{"compound": "low-density amorphous structure of InGaZnO4 at 5.53 grams per cubic centimetre", "system": "In atom (neighbours O at 2.06, 2.08, 2.10, 2.21 and 2.40 Å; nearest metal Ga at 3.00 Å; 4.39 Å from the defect) at an O vacancy holding one H (charge 0; as H on metal; the missing O was bonded to 2 In and 1 Ga; nearest metals In at 1.9 Å, Ga at 2.0 Å, In at 2.2 Å, Zn at 3.9 Å and Zn at 3.9 Å)", "method": "r2SCAN", "remark": "not checked against measurements; a learned potential made the glass; this method's Ga and In couplings were 30 to 70% too small in two measured radicals; the isotropic part lacks core polarization; this form is never the stable one in HSE06", "isotropic ¹¹⁵In hyperfine coupling [MHz]": 104, "principal ¹¹⁵In hyperfine value (smallest in size) [MHz]": 103, "principal ¹¹⁵In hyperfine value (middle in size) [MHz]": 104, "principal ¹¹⁵In hyperfine value (largest in size) [MHz]": 105}